DFT results

Task: estimate the WC result for TiV2Mo9 [Immm, orthorhombic].
Answer: computed energy gap 0.00 eV

Q: What does HSE06 give for CaZnAl [P-62m, hexagonal]?
A: The computed energy gap is 0.00 eV.